Simulation summary

| crystal | theory | remark | fragmentation energy at 0 K [eV] |
|---|---|---|---|
| gas-phase dissociation YH2(OH)⁺ (rearranged) → YH2 + OH⁺ | ωB97M-V//ωB97X-D3(BJ) | not checked against measurements | 11.49 |
| gas-phase fragmentation of precursor ion Nb(SH)3⁺ to product ion Nb(SH)2⁺ and neutral SH | ωB97M-V//ωB97X-D3(BJ) | not checked against measurements | 3.41 |